{"formula": "dimerized Ge(100) (2×1) with one Ge-H bond on every dimer atom vs. a-SiO2 with [OH] = 4.1 nm⁻²", "case": "initial uptake of SiH3Cl with no inhibitor, precursor at 10 Pa", "xc": "transition-state theory on ωB97M-V//r²SCAN+rVV10 (no better than guessing on published processes)", "remark": "r2SCAN+rVV10 missed its lab check on sticking probabilities; first steps on ideal surfaces, not a film's selectivity; one patch of a glass that a learned potential made; the limits are for a further step that takes 1 s or no time; the slab has a lower form; this approach missed its lab check on selectivity", "decadic logarithm of the rate of uptake on H-terminated Ge normalised to that on SiO2 (lower bound, 400 °C)": -6.4, "decadic logarithm of the rate of uptake on H-terminated Ge normalised to that on SiO2 (lower bound, 500 °C)": -5.4, "upper limit of the log10 uptake rate ratio, H-terminated Ge vs. SiO2, at 400 °C": -5.2, "upper limit of the log10 uptake rate ratio, H-terminated Ge vs. SiO2, at 500 °C": -4.3}